Computed values

Within r2SCAN meta-GGA, YRuGa₂ (Pnma) is found to have a reflectance (450 nm) of 48 %, a reflectance (550 nm) of 50 %, a reflectance (633 nm) of 51 % and a reflectance (650 nm) of 51 %.

Within r2SCAN meta-GGA, ScPdZn (P-62m) is found to have a reflectance (450 nm) of 49 %, a reflectance (550 nm) of 57 %, a reflectance (633 nm) of 62 % and a reflectance (650 nm) of 62 %.

Within r2SCAN meta-GGA, TiV₂P (Cmcm) is found to have a reflectance (450 nm) of 52 %, a reflectance (550 nm) of 54 %, a reflectance (633 nm) of 54 % and a reflectance (650 nm) of 55 %.

SrMgAu₁₀ (Pmmm) was studied in r2SCAN meta-GGA, where its reflectance (450 nm) equals 48 %, its reflectance (550 nm) equals 63 %, its reflectance (633 nm) equals 66 % and its reflectance (650 nm) equals 67 %.

Nb5Rh (Cmmm) was studied in r2SCAN meta-GGA, where its reflectance (450 nm) equals 64 %, its reflectance (550 nm) equals 67 %, its reflectance (633 nm) equals 69 % and its reflectance (650 nm) equals 69 %.

Mg₁₄ZrZn (P6̄m2) was studied in r2SCAN meta-GGA, where its reflectance (450 nm) equals 77 %, its reflectance (550 nm) equals 76 %, its reflectance (633 nm) equals 79 % and its reflectance (650 nm) equals 79 %.

Within r2SCAN meta-GGA, Mg₃Pd₁₂Sb (P4/mmm) is found to have a reflectance (450 nm) of 61 %, a reflectance (550 nm) of 60 %, a reflectance (633 nm) of 60 % and a reflectance (650 nm) of 60 %.

Within r2SCAN meta-GGA, Ba₃YIn₂O₆ (P3̄m1) is found to have a reflectance (450 nm) of 23 %, a reflectance (550 nm) of 14 %, a reflectance (633 nm) of 13 % and a reflectance (650 nm) of 13 %.

Within r2SCAN meta-GGA, Sr2PtSn3 (Cm) is found to have a reflectance (450 nm) of 52 %, a reflectance (550 nm) of 55 %, a reflectance (633 nm) of 53 % and a reflectance (650 nm) of 52 %.

Within r2SCAN meta-GGA, V₂Rh₃Ir₃ (Amm2) is found to have a reflectance (450 nm) of 71 %, a reflectance (550 nm) of 70 %, a reflectance (633 nm) of 68 % and a reflectance (650 nm) of 68 %.

Within r2SCAN meta-GGA, MoNi₂Rh (Pmmn) is found to have a reflectance (450 nm) of 68 %, a reflectance (550 nm) of 67 %, a reflectance (633 nm) of 67 % and a reflectance (650 nm) of 67 %.

Within r2SCAN meta-GGA, CaNi4P2 (P42/mnm) is found to have a reflectance (450 nm) of 46 %, a reflectance (550 nm) of 51 %, a reflectance (633 nm) of 55 % and a reflectance (650 nm) of 56 %.

Within r2SCAN meta-GGA, Pd2Pt3Zn (Fddd) is found to have a reflectance (450 nm) of 64 %, a reflectance (550 nm) of 68 %, a reflectance (633 nm) of 71 % and a reflectance (650 nm) of 72 %.

Within r2SCAN meta-GGA, Ni₃ZnSi₂ (P6/mmm) is found to have a reflectance (450 nm) of 46 %, a reflectance (550 nm) of 60 %, a reflectance (633 nm) of 65 % and a reflectance (650 nm) of 64 %.

Within r2SCAN meta-GGA, MgPd4PtSb (P4/mmm) is found to have a reflectance (450 nm) of 60 %, a reflectance (550 nm) of 62 %, a reflectance (633 nm) of 62 % and a reflectance (650 nm) of 63 %.

YZnF6 (Fm-3m) was studied in r2SCAN meta-GGA, where its reflectance (450 nm) equals 7 %, its reflectance (550 nm) equals 1 %, its reflectance (633 nm) equals 1 % and its reflectance (650 nm) equals 2 %.

Within r2SCAN meta-GGA, MgPt5Ga (P4/mmm) is found to have a reflectance (450 nm) of 63 %, a reflectance (550 nm) of 56 %, a reflectance (633 nm) of 60 % and a reflectance (650 nm) of 61 %.

CaZr₄Se₈ (R3̄m) was studied in r²SCAN+rVV10, where its reflectance (450 nm) equals 26 %, its reflectance (550 nm) equals 40 %, its reflectance (633 nm) equals 32 % and its reflectance (650 nm) equals 31 %.

CeCoOs (Imma) was studied in r2SCAN meta-GGA, where its reflectance (450 nm) equals 59 %, its reflectance (550 nm) equals 60 %, its reflectance (633 nm) equals 61 % and its reflectance (650 nm) equals 61 %.

Mg₂AgIn (P4/mmm) was studied in r2SCAN meta-GGA, where its reflectance (450 nm) equals 79 %, its reflectance (550 nm) equals 85 %, its reflectance (633 nm) equals 81 % and its reflectance (650 nm) equals 82 %.

Within r2SCAN meta-GGA, LaRhSi₂ (R3̄m) is found to have a reflectance (450 nm) of 42 %, a reflectance (550 nm) of 39 %, a reflectance (633 nm) of 41 % and a reflectance (650 nm) of 42 %.

Within r2SCAN meta-GGA, hexagonal Pd2Ge (P-62m) is found to have a reflectance (450 nm) of 54 %, a reflectance (550 nm) of 59 %, a reflectance (633 nm) of 54 % and a reflectance (650 nm) of 53 %.

Within r2SCAN meta-GGA, Ti₄AuZnN₂ (P6̄m2) is found to have a reflectance (450 nm) of 54 %, a reflectance (550 nm) of 51 %, a reflectance (633 nm) of 53 % and a reflectance (650 nm) of 54 %.

Within r2SCAN meta-GGA, V₆Zn₂C (P6̄2m) is found to have a reflectance (450 nm) of 57 %, a reflectance (550 nm) of 55 %, a reflectance (633 nm) of 59 % and a reflectance (650 nm) of 59 %.